{"compound": "m-HfO₂", "system": "complex formed by a substitutional titanium impurity at the hafnium site and a nitrogen interstitial defect", "method": "DFT-r2SCAN", "remark": "Ti_Hf–N_i can rearrange into a lower defect; N_i can rearrange into a lower defect", "binding energy Eb for Ti(Hf)⁰ + Nᵢ³⁺ ⇌ (Ti(Hf)–Nᵢ)³⁺ (positive means attraction) [eV]": 0.81, "binding energy Eb for Ti(Hf)⁰ + Nᵢ²⁺ ⇌ (Ti(Hf)–Nᵢ)²⁺ (positive means attraction) [eV]": 0.51, "binding energy Eb for Ti(Hf)⁰ + Nᵢ¹⁺ ⇌ (Ti(Hf)–Nᵢ)¹⁺ (positive means attraction) [eV]": 0.62, "binding energy Eb for Ti(Hf)⁰ + Nᵢ¹⁻ ⇌ (Ti(Hf)–Nᵢ)¹⁻ (positive means attraction) [eV]": 0.36}